Computed values

formula	symmetry	case	theory	electron affinity χ [eV]
SrTlO2Br	P21/m	(010) surface, 8.7 Å film	HSE06	2.93
trigonal Na2ThF6(11-20) surface	No. 162	film thickness 8.4 Å	HSE06	1.30
monoclinic Mg2Zn2Se3Te(010) surface	No. 8	film thickness 8.3 Å	r²SCAN+D3(BJ)	3.25
InP	-	(100) film, about 14 Å thick	LDA	4.53
tetragonal Ag2SiAs2(110) surface	No. 122	film thickness 14.4 Å	PBEsol	4.18
orthorhombic Si4C3Ge(110) surface	No. 26	film thickness 8.6 Å	PBEsol	4.27
monoclinic ZrBrCl	No. 11	2D sheet, 2-layer-thick film	HSE03	3.89
BaTeO4	P21/c	(001) surface, 20.3 Å film	r2SCAN	2.48
rhombohedral NaYSSe(11-20) surface	No. 160	film thickness 6.0 Å	HSE06	2.56
Sr2Sn	-	film with its surfaces parallel to the (001) planes, slab thickness of about 10 Å	HISS	2.19
tetragonal Cd5S4Se(100) surface	No. 82	film thickness 4.6 Å	LDA	4.59
monoclinic HfWS4(100) surface	No. 4	film thickness 11.3 Å	PBEsol	4.87